Computed values

Crystal, Space group, Case, Theory, Remark, Result
tungstenite (WS₂), "P6₃/mmc, #194", under uniaxial strain of +2% in the [1-100] direction, GFN1-xTB (tight binding), doubtful: it relaxed to a cell whose proportions differ from the given one's by over 8%, "energy relative to the unstrained cell 3.955 meV/atom; uniaxial stress, positive in tension 3.643 GPa"
barium copper oxide BaCu₂O₂, "I4₁/amd, #141", "+2.25% shear, axes [001] and [100]", r2SCAN+D3(BJ), -, energy relative to the unstrained cell 0.468 meV/atom; shear stress 0.412 GPa
magnesium cadmium zinc sulfide MgCdZn₃S₅, "R3m, #160", -1% (0001) biaxial strain, PET-OMat-S (machine-learned potential), -, "energy relative to the unstrained cell 1.632 meV/atom; mean in-plane stress, positive in tension -1.216 GPa"
indium gallium zinc oxide InGaZnO₄, "R3m, #160", -1% (0001) biaxial strain, vdW-DF-C09, -, "energy relative to the unstrained cell 1.877 meV/atom; mean in-plane stress, positive in tension -2.630 GPa"
ordered Mg₀.₅Hg₀.₅O, "R-3m, #166", under uniaxial strain of +2% in the [1-100] direction, MACE-MPA-0 (machine-learned potential), -, "energy relative to the unstrained cell 1.961 meV/atom; uniaxial stress, positive in tension 2.265 GPa"
AlB₂N₃, "I-4m2, #119", +1% (001) biaxial strain, PET-OMat-S (machine-learned potential), -, "energy relative to the unstrained cell 2.728 meV/atom; mean in-plane stress, positive in tension 5.819 GPa"
ordered Rb₀.₅K₂.₅P, "P3m1, #156", +1.5% (0001) biaxial strain, Hartree-Fock, -, "energy relative to the unstrained cell 1.862 meV/atom; mean in-plane stress, positive in tension 0.486 GPa"
potassium silver oxide KAgO₂, "C2/c, #15", +1.5% (001) biaxial strain, DFT-PBEsol, -, "energy relative to the unstrained cell 1.223 meV/atom; mean in-plane stress, positive in tension 0.639 GPa"
ordered Hg₀.₈Zn₀.₂S, "I-4m2, #119", under uniaxial strain of +1% in the [100] direction, vdW-DF-cx, -, "energy relative to the unstrained cell 0.305 meV/atom; uniaxial stress, positive in tension 0.411 GPa"
magnesium calcium fluoride MgCa₂F₆, "P-31m, #162", under uniaxial strain of -3% in the [0001] direction, DFT (LDA), -, "energy relative to the unstrained cell 2.255 meV/atom; uniaxial stress, positive in tension -1.527 GPa"
Zn₃Mg₂STe₄, "R3m, #160", +0.5% (11-20) biaxial strain, DFT-PBEsol, -, "energy relative to the unstrained cell 0.374 meV/atom; mean in-plane stress, positive in tension 0.430 GPa"
Si₃GeSn₂, "I-4m2, #119", +1% (001) biaxial strain, DFT (LDA), -, "energy relative to the unstrained cell 1.652 meV/atom; mean in-plane stress, positive in tension 1.146 GPa"
Ga₃B₄P₇, "I-4m2, #119", "-3% biaxial strain parallel to (100), zero out-of-plane strain", DFT-PBEsol, -, "energy relative to the unstrained cell 28.15 meV/atom; mean in-plane stress, positive in tension -10.65 GPa"
wurtzite CdSe, "P6₃mc, #186", "+1.5% [11-20] uniaxial strain, lateral dimensions fixed", PET-MAD-S 1.6 (machine-learned potential), -, "energy relative to the unstrained cell 1.384 meV/atom; uniaxial stress, positive in tension 1.019 GPa"
Mg3Pb4S7, R-3m, +1.5% uniaxial strain along [0001], DFT (r2SCAN), -, "energy relative to the unstrained cell 1.424 meV/atom; uniaxial stress, positive in tension 1.335 GPa"
intermetallic MgZr₃, "I4/mmm, #139", "+1.5% biaxial strain parallel to (001), zero out-of-plane strain", EAM (force field), -, "energy relative to the unstrained cell 7.085 meV/atom; mean in-plane stress, positive in tension 3.155 GPa"